Computed values

LuMgTl (303̄1) surface (P6̄2m) / r²SCAN / surface energy: 1.2 J/m²
VPO₄·H₂O (C2/c) / r²SCAN / volume: 10 Å³ per atom
LiMn2O4 (C2/m) / r²SCAN+U / magnetic moment: 1.0 μB per atom
MgBe₂H₆ (C2) / HSE06 / theoretical least direct gap: 6.70 eV
Y₂Hf₂Zr₃O₁₃ (P1) / PBE / volume: 12 Å³ per atom
MoSI (P1̄) / HSE06 / theoretical band gap: 0.6 eV
skutterudite-type NiSb₃ / r²SCAN+rVV10 / theoretical band gap: 0.0 eV
ordered Rb₀.₅K₀.₅Br (R3̄m) / DD-r²SCANH with spin-orbit coupling / theoretical band gap: 7.4 eV
Hg₂CdO₂(SeO₄) (P1̄) / HSE06 / theoretical band gap: 2.7 eV
PaCoAsH2 (P-6m2) / r²SCAN / magnetic moment: 0.0 μB per atom
double perovskite NaCa₂IO₆ / r²SCAN / energy to give off O2: 2.14 eV per molecule / mass that the first step gives off as O2: 19.6 %
Er₃Nb₂B₁₀ (P6/mmm) / PBE (remark: 4f moments left out) / magnetic moment: 0.0 μB per atom